Ru(EtCp)2 adsorbed on bare Ge(100), with buckled dimers (p(2×2)), molecular adsorption, coverage 0.78 nm⁻²; r2SCAN+rVV10 (remark: partly dissociated, with a bond stretched by over 18%); shortest Ru(adsorbate)-Ge(surface) bond length: 2.54 angstrom; shortest C(adsorbate)-Ge(surface) bond length: 2.30 angstrom; largest change in ruthenium-carbon bond length on adsorption: 1.592 angstrom; largest change in C-C bond length on adsorption: 0.064 angstrom